Calculated properties

crystal & space group & functional & result \\
\hline
sulvanite (Cu$_{3}$VS$_{4}$) & - & r²SCAN & optical dielectric constant 6.83; lowest optical phonon frequency at Γ 93 cm⁻¹; highest optical phonon frequency for q → 0 including the nonanalytic term 460 cm⁻¹; polar coupling factor 1/ε(∞) − 1/ε(0) 0.0072 \\
LiCa$_{4}$(BO$_{3}$)$_{3}$ & Cc & r²SCAN & optical dielectric constant 2.91; lowest optic-mode frequency ω$_{opt}$,min 92 cm⁻¹; highest optical phonon frequency for q → 0 including the nonanalytic term 1380 cm⁻¹; polar coupling factor 1/ε(∞) − 1/ε(0) 0.240 \\
LiRaF$_{3}$ & P4/nmm & HSE06 & optical dielectric constant 2.33; lowest optical phonon frequency at Γ 56 cm⁻¹; highest optical phonon frequency for q → 0 including the nonanalytic term 609 cm⁻¹ \\
scheelite-type LuLF & - & r²SCAN & optical dielectric constant 2.28; lowest optical phonon frequency at Γ 129 cm⁻¹; highest optical phonon frequency for q → 0 including the nonanalytic term 585 cm⁻¹ \\